Computed values

amorphous Si3N4 with areal densities of 4.3 × 10¹⁴ NH2/cm² and 4.3 × 10¹⁴ NH/cm², surface Si atom (bonded to 4 N; 3.6 Å below the adsorbate-free surface's top heavy atom) beside intact adsorbed Sn(NMe2)4, at a coverage of 0.86/nm² / r2SCAN+rVV10 (remark: one small patch, and a learned potential made the glass; the surface is metastable, as it has a lower form; partly dissociated, with a bond stretched by over 18%; a bond of the surface opens) / shortest bond length Si-N: 1.73 Å / longest bond length Si-N: 1.78 Å